DFT results

AlZn4Ca2Ge3 [#115]
functional: DFT (r2SCAN)
magnitude of the Al quadrupole coupling constant: 11.4 MHz
highest NQR transition frequency for Al: 3.41 MHz

NiCoBaAs2 [#119]
functional: DFT (r2SCAN)
magnitude of the Co quadrupole coupling constant: 19.6 MHz
highest NQR transition frequency for Co: 4.20 MHz
main component Vzz of the EFG tensor at Ni: -0.79 ×10²¹ V/m²
EFG asymmetry (Ni): 0.04
magnitude of the Ni quadrupole coupling constant: 3.09 MHz
highest NQR transition frequency for Ni: 1.54 MHz

V4CuLiO12 [#5]
functional: DFT (r2SCAN)
magnitude of the Cu quadrupole coupling constant: 2.19 MHz
highest NQR transition frequency for Cu: 1.14 MHz

Bi2MgPdO6 [P21/c]
functional: DFT (r2SCAN)
magnitude of the Mg quadrupole coupling constant: 3.28 MHz
highest NQR transition frequency for Mg: 0.869 MHz

Cs2Mg(H2P2O7)2·2H2O [#2]
functional: DFT (r2SCAN)
magnitude of the Mg quadrupole coupling constant: 2.97 MHz
highest NQR transition frequency for Mg: 0.886 MHz

K2MgCdSb2 [P-4m2]
functional: r2SCAN+rVV10
magnitude of the Sb quadrupole coupling constant: 135 MHz
highest NQR transition frequency for Sb: 37.8 MHz

ZnVMg14 [#38]
functional: DFT (r2SCAN)
magnitude of the Zn quadrupole coupling constant: 9.21 MHz
highest NQR transition frequency for Zn: 2.73 MHz

MoCuRbCl6 [#5]
functional: r2SCAN+U+rVV10
magnitude of the Cu quadrupole coupling constant: 88.9 MHz
highest NQR transition frequency for Cu: 44.5 MHz
main component Vzz of the EFG tensor at Mo: 2.49 ×10²¹ V/m²
EFG asymmetry (Mo): 0.00
magnitude of the Mo quadrupole coupling constant: 1.33 MHz
highest NQR transition frequency for Mo: 0.398 MHz